{"formula": "the gas-phase dissociative electron attachment e⁻ + SiFBrI → SiBrI⁻ + F", "xc": "B2GP-PLYP-D3(BJ)//ωB97X-D3(BJ)", "remark": "not checked against measurements", "thermochemical threshold energy at 0 K [eV]": 3.08}
{"formula": "F⁻ formation from gaseous RuF(NH2) by electron-induced ion-pair dissociation, leaving Ru(NH2)⁺", "xc": "r2SCAN-D4//ωB97X-D3(BJ)", "remark": "not checked against measurements", "thermochemical threshold energy at 0 K [eV]": 9.14}
{"formula": "dissociative ionization of gas-phase SiH(OSiH3) by electron impact to give Si(OSiH3)⁺ + H + 2e⁻", "xc": "ωB97M-V//ωB97X-D3(BJ)", "remark": "not checked against measurements", "thermochemical threshold energy at 0 K [eV]": 9.24}
{"formula": "dissociative attachment of a free electron to NbF5(C2H4) (gas phase, products NbF4(C2H4)⁻ and F)", "xc": "ωB97M-V//ωB97X-D3(BJ)", "remark": "not checked against measurements", "thermochemical threshold energy at 0 K [eV]": 2.66}
{"formula": "fragmentation of an isolated HfCl2(OH)2 molecule into HfCl2(OH)⁻ and OH upon electron attachment", "xc": "r2SCAN-D4//ωB97X-D3(BJ)", "remark": "not checked against measurements", "thermochemical threshold energy at 0 K [eV]": 4.74}
{"formula": "the gas-phase dissociative ionization e⁻ + CH2FCF2 → CF2 + CH2F⁺ + 2 e⁻", "case": "parent molecule: 1,1,2-trifluoroethyl radical", "xc": "r2SCAN-D4//ωB97X-D3(BJ)", "remark": "not checked against measurements", "thermochemical threshold energy at 0 K [eV]": 11.82}
{"formula": "gas-phase EI fragmentation pathway OsOCl4 + e⁻ → OsOCl3 + Cl⁺ + 2e⁻", "xc": "r2SCAN-D4//ωB97X-D3(BJ)", "remark": "not checked against measurements", "thermochemical threshold energy at 0 K [eV]": 15.52}
{"formula": "the gas-phase dissociative electron attachment e⁻ + BF → B⁻ + F", "xc": "PBE0-D3(BJ)//ωB97X-D3(BJ)", "remark": "not checked against measurements", "thermochemical threshold energy at 0 K [eV]": 7.21}